Simulation summary

optB86b-vdW on r²SCAN geometries run on Mo3Al [Pm-3n, No. 223], vacancy-mediated titanium diffusion, on Mo's site, paired with a vacancy of Mo (remark: not checked against measurements; an upper bound; activation energies built on it missed their lab check) finished: E_m (3D) = 3.36 eV, energy of the highest solute–vacancy exchange transition state above the lowest-energy solute–vacancy pair = 2.81 eV
RPBE on r²SCAN geometries run on a-Si3N4 with F and NH after structural rearrangement, one impact of a neutral 25 eV Ne atom, incident along the normal, aimed at a point 0.1 Å from the highest Si atom, on a line that passes 0.69 Å from F 0.6 Å above the top and 0.10 Å from Si 0.8 Å below the top, slab at 0 K (remark: not checked against measurements; one trajectory, not a mean; a learned potential made the glass) finished: reaction energy for initial slab + free projectile → relaxed slab + outgoing species at rest = 4.00 eV
harmonic transition-state theory on rev-vdW-DF2 run on reaction Rh(MeCp)(chd)* → Rh(cyclo[CH2CHCHCHCHCH])(MeCp)* + H* on Rh(211) precovered with 1.7 (MeCp) per nm², 1.78 nm² cell, chd: 1,3-cyclohexadiene (remark: this method missed its lab check on clean surfaces' barriers; an adsorbed state may be short-lived; the layer has a lower arrangement that the search missed; the barrier may be too high, as the path starts above the reactants' lowest state; the saddle has no imaginary mode on a rigid slab; DFT didn't follow the whole path; may be too fast, as any rise to the separated fragments isn't counted) finished: 200 °C forward rate constant, log10(k/s⁻¹) = 1.2, 300 °C forward rate constant, log10(k/s⁻¹) = 3.1, 400 °C forward rate constant, log10(k/s⁻¹) = 4.3
r²SCAN on HSE06 geometries run on HfZrO4 (hafnium zirconate) [Pc, No. 7], Mn_Hf center, polar orthorhombic phase, Hf and Zr in alternate (001) planes, charge -1, spin 2, about C1 symmetry, nucleus: Mn with 6 O at 1.93 to 2.44 Å, part of the defect and with the most spin (remark: transition-metal guests' couplings missed their lab check; the orbital term is left out, and may be large) finished: isotropic hyperfine constant a of ⁵⁵Mn = -85.2 MHz, uniaxial hyperfine parameter b of manganese-55 (defined by A∥ = a + 2b) = 28.5 MHz